Simulation summary

formula & space group & system & method & remark & result \\
\hline
Ru & P63/mmc & randomly placed Br atoms on Ru sites, 3.1 per 100 lattice sites, atoms at rest, averaged over directions & r2SCAN + Kubo-Greenwood on PBEsol geometries & - & ρ$_{res}$ 30.8 μΩ cm; ρ$_{res}$/c (c = defect concentration) 9.9 μΩ cm per % of sites \\
hexagonal La$_2$O$_3$ & P$\bar{3}$m1 & F–Y complex (F$_{O}$–Y$_{La}$), charge +1, on the O site with 6 La at 2.73 Å, atom: F with 5 La at 2.76 to 2.85 Å, 1 Y at 2.86 Å and 6 O at 3.01 to 3.12 Å, part of the defect & r2SCAN meta-GGA & - & net Bader charge on F in the ground state -0.86 e \\
(101)-oriented alpha-cristobalite SiO$_2$ with a silanol number of 4.9 OH/nm2 (all single silanols) & - & reaction O-SiHCl2* + H2O2 → O-SiCl2(OH)* + H2O (oxidant's insertion; following O-H* + SiHCl3 → O-SiHCl2* + HCl; the grafted Si is bonded to one O of the surface), 1.63 nm² cell & transition-state theory on rev-vdW-DF2//r2SCAN+rVV10 & not checked against measurements; a lower path may exist & lg(r/s⁻¹) per vacant site for reaction from the gas phase at 100 °C and 1 Torr 1.0; lg(r/s⁻¹) per vacant site for reaction from the gas phase at 200 °C and 1 Torr 1.0; lg(r/s⁻¹) per vacant site for reaction from the gas phase at 300 °C and 1 Torr 1.0; lg(r/s⁻¹) per vacant site for reaction from the gas phase at 400 °C and 1 Torr 1.0; log10 of the rate constant (s⁻¹) for reaction from the adsorbed state at 100 °C 4.1; log10 of the rate constant (s⁻¹) for reaction from the adsorbed state at 200 °C 5.7 \\
non-crystalline HfO$_2$ carrying 6.7 OH per nm² of surface & - & surface Hf atom (bonded to 6 O, and to Cl of the adsorbate; 3.1 Å below the adsorbate-free surface's top heavy atom) beside the adsorbed product of the step O-H* + O-HfCl3* → (O)2HfCl2* + HCl (earlier: HfCl4 binds at O-H and loses Cl as HCl), coverage 0.84 per nm² & PBEsol ΔSCF on r2SCAN+rVV10 geometries & its lab check passed, but had no case like this; one small patch, and a learned potential made the glass; the product may have lower forms; less sure for a transition metal in a compound & Hf 4f7/2 relative binding energy (substrate line set to zero) 0.38 eV \\
SiHI$_2$ on Si-terminated tetragonal MoSi$_2$(112) with 6.5 preadsorbed Br atoms per nm² & - & 1.24 nm² cell & RPBE//rev-vdW-DF2 & the same calculation in rev-vdW-DF2 missed its lab check on clean surfaces; the surface itself rearranges; the layer rearranges into a higher form than its reference, and a lower one may exist; the layer has a lower arrangement that the search missed & formation energy relative to HI(g), SiH$_4$(g) and H$_2$(g) 0.16 eV \\
beta-Ga$_2$O$_3$ & C2/m & Sn–H complex (Sn$_{Ga}$–H$_{i}$), charge 0, on the Ga site with 6 O at 1.94 to 2.07 Å, atom: O with 2 Ga at 1.86 Å and 1 Sn at 2.03 Å, 2.0 Å from the defect & r2SCAN ΔSCF & such values missed their lab check & O 1s core-level shift relative to the same site in the perfect crystal 0.40 eV; O 1s core-level shift with respect to the site-averaged pristine bulk value 0.52 eV; initial-state O 1s binding-energy shift with respect to the corresponding site in the pristine crystal 0.45 eV; final-state relaxation contribution to the O 1s BE shift from the perfect-lattice value at the same site -0.05 eV \\
4H-SiC & - & Al replacing C (Al$_{C}$), 4H polytype, hexagonal (h) C site, charge +4, 1 unpaired electron, Al relaxed off the site, like an interstitial beside a vacancy, no free-carrier scattering, 1e20 defects/cm³, averaged over directions & HSE06 (partly with r2SCAN force constants) + T-matrix and Boltzmann transport & the same calculation in r2SCAN missed its lab check on dopants that give free carriers; leaves out scattering by the defect's spin or reorientation; rough, as its electronic state depends on the k-points & κ$_L$ (300 K, defect mass perturbation only) 408 W m⁻¹ K⁻¹ \\
hydroxylated α-Al$_2$O$_3$(0001) termination with 15.3 μ-OH/nm² & - & C atom (in a molecule with no bond to the surface; bonded to 3 H and C; one of 3 alike) of intact adsorbed (3-aminopropyl)triethoxysilane, coverage 0.73 per nm² & r2SCAN ΔSCF on r2SCAN+rVV10 geometries & its lab check passed, but had no case like this & C 1s binding energy (referenced to the vacuum level of the adsorbate-free surface, calibrated to one measured line) 290.07 eV \\
Zn(C$_6$H$_8$N$_3$O$_2$)(H$_2$O)$_3$⁺ (aq) & - & octahedral, singlet, ligand bound by 1 amine N, 1 carboxyl O and 1 ring N, protonated at ring N; ligand, in any protonation state: L-histidinate & ωB97M-V/SMD//B3LYP-D4 with 12 explicit outer waters & - & total charge on the outer waters from IAO population analysis 0.10 e \\